Calculated properties

orthorhombic intermetallic Nb3MoIr4 [Pmmm] by DFT (r2SCAN) => reflectivity for light of wavelength 450 nm 60 %, reflectivity for light of wavelength 550 nm 57 %, reflectivity for light of wavelength 633 nm 54 %, reflectivity for light of wavelength 650 nm 53 %
tetragonal intermetallic Sr3CaSn12 [P4/mmm] by DFT (r2SCAN) => reflectivity for light of wavelength 450 nm 80 %, reflectivity for light of wavelength 550 nm 84 %, reflectivity for light of wavelength 633 nm 84 %, reflectivity for light of wavelength 650 nm 83 %
orthorhombic intermetallic Y3Sc4Pd4 [Immm] by DFT (r2SCAN) => reflectivity for light of wavelength 450 nm 38 %, reflectivity for light of wavelength 550 nm 50 %, reflectivity for light of wavelength 633 nm 53 %, reflectivity for light of wavelength 650 nm 54 %
tetragonal manganese aluminum (MnAl) [I41/amd] by DFT (r2SCAN) => reflectivity for light of wavelength 450 nm 49 %, reflectivity for light of wavelength 550 nm 51 %, reflectivity for light of wavelength 633 nm 55 %, reflectivity for light of wavelength 650 nm 56 %
cubic intermetallic FeRhIrZn [F-43m] by DFT (r2SCAN) => reflectivity for light of wavelength 450 nm 63 %, reflectivity for light of wavelength 550 nm 61 %, reflectivity for light of wavelength 633 nm 61 %, reflectivity for light of wavelength 650 nm 60 %
hexagonal intermetallic TaV [P63/mmc] by DFT (r2SCAN) => reflectivity for light of wavelength 450 nm 65 %, reflectivity for light of wavelength 550 nm 64 %, reflectivity for light of wavelength 633 nm 61 %, reflectivity for light of wavelength 650 nm 61 %
hexagonal intermetallic SrAg3In2 [P63/mmc] by DFT (r2SCAN) => reflectivity for light of wavelength 450 nm 61 %, reflectivity for light of wavelength 550 nm 62 %, reflectivity for light of wavelength 633 nm 68 %, reflectivity for light of wavelength 650 nm 69 %
hexagonal MnNb4S8 (manganese niobium sulfide) [P63/mmc] by DFT (r2SCAN) => reflectivity for light of wavelength 450 nm 37 %, reflectivity for light of wavelength 550 nm 35 %, reflectivity for light of wavelength 633 nm 32 %, reflectivity for light of wavelength 650 nm 32 %
orthorhombic Rh3CuB2 (rhodium copper boride) [Ibam] by DFT (r2SCAN) => reflectivity for light of wavelength 450 nm 46 %, reflectivity for light of wavelength 550 nm 51 %, reflectivity for light of wavelength 633 nm 56 %, reflectivity for light of wavelength 650 nm 57 %
tetragonal Mn2TiSi (manganese titanium silicide) [P4/mmm] by DFT (r2SCAN) => reflectivity for light of wavelength 450 nm 50 %, reflectivity for light of wavelength 550 nm 52 %, reflectivity for light of wavelength 633 nm 53 %, reflectivity for light of wavelength 650 nm 53 %
tetragonal intermetallic Fe4Pd5Ag [P4/mmm] by DFT (r2SCAN) => reflectivity for light of wavelength 450 nm 56 %, reflectivity for light of wavelength 550 nm 59 %, reflectivity for light of wavelength 633 nm 61 %, reflectivity for light of wavelength 650 nm 61 %
orthorhombic intermetallic Ca2Au3Ga [Pmm2] by DFT (r2SCAN) => reflectivity for light of wavelength 450 nm 55 %, reflectivity for light of wavelength 550 nm 47 %, reflectivity for light of wavelength 633 nm 55 %, reflectivity for light of wavelength 650 nm 60 %
VBe12 [I4/mmm] by DFT (r2SCAN) => reflectivity for light of wavelength 450 nm 48 %, reflectivity for light of wavelength 550 nm 45 %, reflectivity for light of wavelength 633 nm 49 %, reflectivity for light of wavelength 650 nm 50 %
tetragonal intermetallic Y2TaPt9 [P4/mmm] by DFT (r2SCAN) => reflectivity for light of wavelength 450 nm 62 %, reflectivity for light of wavelength 550 nm 62 %, reflectivity for light of wavelength 633 nm 57 %, reflectivity for light of wavelength 650 nm 56 %
orthorhombic NdOs2B2 (neodymium osmium boride) [Fddd] by DFT (r2SCAN) => reflectivity for light of wavelength 450 nm 43 %, reflectivity for light of wavelength 550 nm 52 %, reflectivity for light of wavelength 633 nm 54 %, reflectivity for light of wavelength 650 nm 54 %
tetragonal intermetallic BaAu2Zn2 [P4/nmm] by DFT (r2SCAN) => reflectivity for light of wavelength 450 nm 67 %, reflectivity for light of wavelength 550 nm 58 %, reflectivity for light of wavelength 633 nm 64 %, reflectivity for light of wavelength 650 nm 65 %